Relaxed structures from a DFT study of atomic S on the Mo/Si-terminated tetragonal MoSi2(110) surface; 1.9 S atoms/nm²

They can include metastable forms, forms that only their symmetry keeps from distorting, and reference structures, such as a clean host or a free molecule. Many lattices were held, and may come from another functional. Learned potentials proposed many of the starting structures, and made any amorphous part.

A slab (18 Mo, 1 S and 36 Si atoms), relaxed in rev-vdW-DF2 with the first 18 atoms held:
55
Lattice="7.8727 0 0 -3.9298 6.8142 0 0 0 24.9" pbc="T T F"
Si -0.647 1.121 5.5
Mo 1.969 1.136 5.5
Si 4.585 1.15 5.5
Mo -1.965 3.407 5.5
Si 0.651 3.421 5.5
Si 3.292 3.393 5.5
Si -3.283 5.693 5.5
Si -0.642 5.664 5.5
Mo 1.974 5.678 5.5
Mo 0 0 7.773
Si 2.616 0.014 7.773
Si -1.318 2.286 7.773
Si 1.322 2.257 7.773
Mo 3.938 2.271 7.773
Si -2.612 4.529 7.773
Mo 0.004 4.543 7.773
Si 2.62 4.557 7.773
Si 1.327 6.8 7.773
Si -0.649 1.124 10.05
Mo 1.969 1.136 10.037
Si 4.587 1.147 10.05
Si 0.654 3.416 10.044
Si 3.291 3.396 10.05
Mo 5.907 3.407 10.041
Si -3.282 5.69 10.049
Si -0.645 5.669 10.044
Mo 1.974 5.679 10.041
Mo 0.005 0.003 12.314
Si 2.616 0.013 12.316
Si 1.322 2.258 12.317
Mo 3.933 2.268 12.314
Si 6.556 2.278 12.324
Mo 0.004 4.543 12.301
Si 5.255 4.534 12.324
Si 2.626 4.552 12.324
Si 1.325 6.808 12.324
Mo 1.969 1.136 14.609
Si 7.215 1.116 14.627
Si 4.595 1.155 14.627
Mo -1.961 3.409 14.563
Si 0.642 3.436 14.559
Si 3.301 3.399 14.627
Si -0.634 5.649 14.559
Mo 1.97 5.676 14.563
Si 4.579 5.687 14.627
Mo 0.004 4.543 16.749
Mo 0.02 0.012 16.787
Mo 3.917 2.259 16.788
Si 1.261 2.36 16.785
Si -1.254 6.724 16.785
Si 6.525 2.296 16.881
Si 5.255 4.499 16.881
Si 2.625 4.587 16.882
Si 1.355 6.789 16.882
S 1.972 1.137 18.526

A slab (18 Mo, 1 S and 36 Si atoms), relaxed in rev-vdW-DF2 with the first 18 atoms held:
55
Lattice="7.8727 0 0 -3.9298 6.8142 0 0 0 24.9" pbc="T T F"
Si -0.647 1.121 5.5
Mo 1.969 1.136 5.5
Si 4.585 1.15 5.5
Mo -1.965 3.407 5.5
Si 0.651 3.421 5.5
Si 3.292 3.393 5.5
Si -3.283 5.693 5.5
Si -0.642 5.664 5.5
Mo 1.974 5.678 5.5
Mo 0 0 7.773
Si 2.616 0.014 7.773
Si -1.318 2.286 7.773
Si 1.322 2.257 7.773
Mo 3.938 2.271 7.773
Si -2.612 4.529 7.773
Mo 0.004 4.543 7.773
Si 2.62 4.557 7.773
Si 1.327 6.8 7.773
Si -0.649 1.125 10.05
Mo 1.971 1.137 10.031
Mo -1.965 3.406 10.031
Mo 1.974 5.679 10.033
Si 4.587 1.146 10.055
Si 0.655 3.418 10.05
Si 3.29 3.397 10.054
Si -3.281 5.689 10.051
Si -0.643 5.668 10.051
Mo 0.002 0.001 12.296
Si 2.625 0.012 12.315
Si 1.323 2.269 12.316
Mo 3.939 2.272 12.314
Si 6.556 2.275 12.315
Mo 0.004 4.543 12.296
Si 2.623 4.549 12.342
Si 5.254 4.532 12.316
Si 1.326 6.81 12.342
Mo 1.965 1.133 14.542
Mo -1.958 3.411 14.542
Mo 1.973 5.681 14.546
Si -0.656 1.146 14.613
Si 0.663 3.398 14.614
Si -0.637 5.675 14.588
Si 4.585 5.682 14.587
Si 4.604 1.135 14.65
Si 3.274 3.41 14.655
Mo 0.069 0.004 16.757
Si 2.547 0.015 16.768
Si 1.324 2.274 16.84
Mo 3.941 2.271 16.83
Si 6.557 2.267 16.842
Si -2.543 4.526 16.768
Mo -0.064 4.538 16.76
S 1.966 5.694 17.066
Si 4.378 0.165 18.217
Si 3.473 4.368 18.191

A slab (18 Mo, 1 S and 36 Si atoms), relaxed in rev-vdW-DF2 with the first 18 atoms held:
55
Lattice="7.8727 0 0 -3.9298 6.8142 0 0 0 24.9" pbc="T T F"
Si -0.647 1.121 5.5
Mo 1.969 1.136 5.5
Si 4.585 1.15 5.5
Mo -1.965 3.407 5.5
Si 0.651 3.421 5.5
Si 3.292 3.393 5.5
Si -3.283 5.693 5.5
Si -0.642 5.664 5.5
Mo 1.974 5.678 5.5
Mo 0 0 7.773
Si 2.616 0.014 7.773
Si -1.318 2.286 7.773
Si 1.322 2.257 7.773
Mo 3.938 2.271 7.773
Si -2.612 4.529 7.773
Mo 0.004 4.543 7.773
Si 2.62 4.557 7.773
Si 1.327 6.8 7.773
Si -0.651 1.128 10.044
Mo 1.969 1.136 10.039
Si 4.587 1.147 10.049
Mo -1.964 3.406 10.04
Si 0.653 3.418 10.049
Si 3.29 3.394 10.05
Si -3.281 5.689 10.047
Si -0.643 5.666 10.05
Mo 1.974 5.679 10.039
Mo -0.001 0.002 12.303
Si 2.623 0.008 12.32
Si -1.317 2.283 12.334
Si 1.321 2.266 12.325
Mo 3.943 2.273 12.312
Si -2.608 4.523 12.311
Mo 0.001 4.54 12.312
Si 2.622 4.548 12.319
Si 1.321 6.806 12.325
Si -3.287 5.7 14.514
Si -0.641 1.111 14.595
Mo 1.97 1.13 14.552
Si 4.587 1.146 14.631
Mo -1.967 3.412 14.608
Si 0.654 3.418 14.631
Si 3.274 3.397 14.619
Si -0.636 5.683 14.619
Mo 1.978 5.675 14.552
Mo -3.881 6.73 16.73
Mo 4.007 2.351 16.777
Mo -0.098 4.524 16.777
Si 2.69 0.112 16.916
Si -1.214 2.106 16.87
Si 1.36 2.219 16.885
Si 2.499 4.542 16.915
S -2.631 4.564 16.928
Si 1.342 6.749 16.884
Si 5.902 3.414 18.706

A slab (18 Mo, 1 S and 36 Si atoms), relaxed in rev-vdW-DF2 with the first 18 atoms held:
55
Lattice="7.8727 0 0 -3.9298 6.8142 0 0 0 24.9" pbc="T T F"
Si -0.647 1.121 5.5
Mo 1.969 1.136 5.5
Si 4.585 1.15 5.5
Mo -1.965 3.407 5.5
Si 0.651 3.421 5.5
Si 3.292 3.393 5.5
Si -3.283 5.693 5.5
Si -0.642 5.664 5.5
Mo 1.974 5.678 5.5
Mo 0 0 7.773
Si 2.616 0.014 7.773
Si -1.318 2.286 7.773
Si 1.322 2.257 7.773
Mo 3.938 2.271 7.773
Si -2.612 4.529 7.773
Mo 0.004 4.543 7.773
Si 2.62 4.557 7.773
Si 1.327 6.8 7.773
Mo 1.967 1.137 10.045
Si 4.586 1.149 10.047
Mo -1.964 3.405 10.04
Si 0.653 3.418 10.045
Si 3.289 3.394 10.044
Si -3.285 5.697 10.042
Si -0.644 5.669 10.042
Mo 1.975 5.682 10.047
Si -0.648 1.124 10.052
Si 2.626 0.017 12.317
Si -1.318 2.286 12.329
Si 1.319 2.253 12.324
Mo 3.932 2.273 12.32
Mo 0.004 4.547 12.311
Si 2.618 4.54 12.312
Si 5.264 4.52 12.258
Mo -3.919 6.805 12.339
Si 1.327 6.811 12.324
Mo -1.987 3.45 14.54
Mo 2.02 5.682 14.538
Mo 1.941 1.097 14.603
Si 4.583 1.166 14.639
Si 7.16 1.217 14.629
Si 0.647 3.427 14.582
Si 3.25 3.355 14.642
Si -0.582 5.686 14.587
S 4.554 5.735 14.644
Mo 0.004 4.547 16.707
Mo -3.903 6.804 16.715
Mo 3.921 2.273 16.793
Si 1.259 2.346 16.921
Si 6.529 2.313 16.871
Si 2.602 4.572 16.905
Si -1.224 6.745 16.926
Si 1.374 6.778 16.898
Si -2.576 4.47 16.991
Si 1.868 1.069 18.749

A slab (18 Mo, 1 S and 36 Si atoms), relaxed in rev-vdW-DF2 with the first 18 atoms held:
55
Lattice="7.8727 0 0 -3.9298 6.8142 0 0 0 24.9" pbc="T T F"
Si -0.647 1.121 5.5
Mo 1.969 1.136 5.5
Si 4.585 1.15 5.5
Mo -1.965 3.407 5.5
Si 0.651 3.421 5.5
Si 3.292 3.393 5.5
Si -3.283 5.693 5.5
Si -0.642 5.664 5.5
Mo 1.974 5.678 5.5
Mo 0 0 7.773
Si 2.616 0.014 7.773
Si -1.318 2.286 7.773
Si 1.322 2.257 7.773
Mo 3.938 2.271 7.773
Si -2.612 4.529 7.773
Mo 0.004 4.543 7.773
Si 2.62 4.557 7.773
Si 1.327 6.8 7.773
Mo 1.968 1.134 10.027
Si 7.221 1.127 10.05
Mo -1.963 3.409 10.027
Si 0.656 3.415 10.05
Mo 1.974 5.678 10.031
Si 4.586 1.146 10.057
Si 3.291 3.397 10.057
Si -3.281 5.689 10.056
Si -0.644 5.668 10.056
Si 2.618 0.018 12.333
Mo 7.866 0.005 12.297
Si 1.318 2.267 12.323
Mo 3.939 2.271 12.292
Si 6.559 2.276 12.323
Mo 0.011 4.537 12.296
Si 2.623 4.544 12.333
Si 5.26 4.524 12.333
Si 1.324 6.813 12.333
Mo 2 1.112 14.515
Mo 5.878 3.43 14.516
Mo 1.974 5.679 14.547
Si -0.632 5.663 14.556
Si 4.58 5.694 14.557
Si -0.639 1.152 14.665
Si 4.622 1.168 14.658
Si 0.644 3.391 14.664
Si 3.255 3.376 14.658
Si 5.21 4.574 16.729
Si -1.263 6.782 16.727
Mo -0.034 4.553 16.775
Mo -3.889 6.804 16.778
Mo 3.933 2.27 16.88
Si 2.59 4.569 16.852
Si 1.358 6.79 16.851
S 0.012 2.273 17.558
Si 2.004 1.546 18.332
Si 5.876 2.964 18.302
